TiZrSn2O6 in P4mm | PBEsol | E_form -2.4 eV atom⁻¹
AlGaIn4N6 in Cm | MACE-MPA-0 (machine-learned potential) | bulk elastic modulus 128 GPa
MoWGe2Si2 in C2/m | PBE | E_form -0.2 eV atom⁻¹
SnAl2Ga2O8 in C2/m, P-on-O substitution (next to 2 Al and 1 Sn), with 6.25% phosphorus | rSCAN (remark: doubtful) | total spin magnetic moment of the cell 1 μ_B
NbP in I41md, (110) facet, 7.0 Å slab | PET-OMAD-S (machine-learned potential) | specific surface energy 2.4 J/m^2
CoFeB2 in Pmn21 | PBEsol | mean density of states in a window of roughly ±0.2 eV centred on E_F 0.632 states/eV per atom | spin polarization P close to the Fermi level -68.62 % | largest atomic spin magnetic moment 1.109 μ_B
GaInSb2 in P3m1, (11-20) facet, 4.4 Å slab | PBE+D3(BJ) | electron affinity χ 3.5 eV
Cd10Se8TeS in C222 | r2SCAN (remark: doubtful: it includes the strain energy of another functional's geometry) | mixing enthalpy with respect to I-4m2 Cd5Se4Te and I-4m2 Cd5Se4S 0.453 meV/atom
SnGeSb4Te8 in Cm, freestanding sheet, 1L | HSE06@PBE | calculated minimum direct energy gap 0.633 eV
BaMg2Tl in Fm-3m, (110) surface, 8.1 Å film | PET-OMat-S (machine-learned potential) | specific surface energy 0.4 J/m^2
ZnCdSSe in P3m1 | PET-OMat-S (machine-learned potential) | E_form -0.7 eV atom⁻¹
hexagonal Ag2O in P-3m1, Pb substituting for Ag, 1 in 18 | r2SCAN (remark: doubtful) | substitution energy E_sub -2.1 eV